Computed values

PBEsol on HSE06 geometries gives a Pb atom occupying an Al lattice site (PbAl) in α-alumina (R-3c, rhombohedral) (charge 0, spin 1/2, about C3 symmetry, nucleus: O with 3 Al at 1.81 to 1.94 Å and 1 Pb at 2.10 Å, 2.1 Å from the atom with the most spin, mean of 3 alike) an a<sub>iso</sub>(¹⁷O) of -75.6 MHz, an anisotropic ¹⁷O hyperfine coupling constant b (A∥ = a + 2b) of -25.9 MHz, a C<sub>Q</sub>(¹⁷O) of 1.86 MHz and a Voronoi spin population of the atom of 0.152 electrons.